ZrTi$_3$Si$_4$ [Pm], under biaxial strain of -1% in the (001) plane by PBE => lattice constant a 5.048 Å, cell length b 3.650 Å, unit cell dimension c 6.732 Å, calculated density 4.648 g/cc, avg. NN distance r$_{NN}$ 2.504 Å, distance from silicon to the closest atom in its first coordination shell 2.399 Å
TaNb5As2P4 [Imm2] by SevenNet-0 (machine-learned potential) => bulk modulus B 175 GPa
Al2GaInO6 [R3, #146], P = 2.5 GPa by PBEsol => effective mass of electrons 0.30 m0
ZrS2 [P21/c] by HSE06@PBE => calculated E$_g$ 1.58 eV; vs measured: ZrS2 (P-3m1): band gap 1.82 eV